Formula	Symmetry	Theory	Result
Zn₂Be₂Te₃Se	#6	MN12-L	electron effective mass 0.35 m_e
WZrCrN₃	#156	PET-OMat-S (machine-learned potential)	lowest optical phonon at the zone centre (negative if imaginary) 62.06 cm⁻¹